Simulation summary

MgZnNF [P6̄m2, No. 187]
functional: SevenNet-0 (machine-learned potential)
lowest optical-branch frequency at the BZ center (negative for an imaginary mode): 64.51 cm^-1

Li₂Mn₃GaO₈ [R3̄m, No. 166], +2.25% shear deformation between [112̄0] and [0001]
functional: DFT-r2SCAN
mean distance to the closest neighbouring atom: 1.919 Å
minimum first-shell distance around O: 1.909 Å
maximum distance from O to its first-shell neighbors: 2.004 Å

TiMo₂ReS₈ [Imm2, No. 44]
functional: GFN1-xTB (tight binding)
remark: doubtful: it relaxed to a cell whose proportions differ from the given one's by over 8%
N(E) within ~0.4 eV of EF: 0.278 states/eV per atom

ordered Cu₂Ge₀.₅Si₀.₅Sb₂ [Amm2, No. 38]
functional: PET-OMAD-S (machine-learned potential)
remark: doubtful: it relaxed to a cell whose proportions differ from the given one's by over 8%
enthalpy of formation: 0.3 eV atom⁻¹